Calculated properties

compound	symmetry	system	functional	remark	result	experiment
(11-20)-oriented In2GaAl2P5 surface	R3m	6.0 Å film	HSE06+D3(BJ)	-	ionization energy 5.92 eV	-
Na3Au	Fm-3m	-	r²SCAN	-	computed electronic band gap 0.00 eV	-
PdAl	-	(110)-oriented film, about 9 Å thick, with Ti for the outermost Al	GGA-PBEsol	-	average nearest-neighbor distance 2.596 Å; separation of the outermost nuclei along the surface normal 6.798 Å; nearest-neighbour distance from a substitution site to the rest of the slab 2.653 Å	-
SnGeH	-	2D sheet	GGA-PBEsol	-	ionization energy 4.63 eV	-
ZnCuSn6O8	I4mm	-	rev-vdW-DF2	-	magnetic moment per atom 0.02 Bohr magnetons per atom	-
In2Te5	Cmc21	-	r2SCAN+D3(BJ)	-	formation enthalpy -0.31 eV/atom	In2Te5 (phase not stated): formation enthalpy = -175.3 kJ/mol, or -0.2596 eV/atom (298.15 K)
HfSiC2	R3m	neutral Si vacancy, 28-atom cell	GGA-PBEsol	doubtful	computed maximum bandgap in the neighbourhood of the Fermi energy 0.913 eV	-
In2GaAlSe6	R3	-	PBE+D4+SOC	-	atomic volume 23.2 A^3/atom	-
(11-20)-oriented ferroelectric LiNbO3 surface	R3c	10.1 Å film	GGA-PBEsol	doubtful: it includes the strain energy of another functional's geometry	surface energy γ 1.22 J m⁻²	-
(111)-oriented L12 ZrIr3 surface	-	13.8 Å film	rev-vdW-DF2	doubtful: it includes the strain energy of another functional's geometry	surface energy γ 2.75 J m⁻²	-
Ba3ZrSn2O9	P-3m1	neutral missing Sn atom, 45-atom cell, from the pure elements	PET-OMat-S+D3(BJ) (machine-learned potential)	-	formation energy E_f 10.90 eV	-
(100)-oriented Ba2CaB2O6 surface	C2/m	8.4 Å film	HSE06@PBE	-	CBM depth below vacuum 0.86 eV	-
InGa2As3	Imm2	-	GGA-PBE	-	formation enthalpy -0.32 eV/atom	-
NbWS3Se	Cm	2D sheet, 2 layers	r2SCAN+D3(BJ)	doubtful	workfunction 5.84 eV	-
TiSnSSe3	Cm	-	optB86b-vdW	-	computed electronic band gap 0.00 eV	-
NbWMo2S8	Pmm2	neutral Li at an interstitial site, 24-atom cell, from the pure elements	MACE-MPA-0 (machine-learned potential)	doubtful: it includes the strain energy of another functional's geometry	formation energy E_f -1.92 eV	-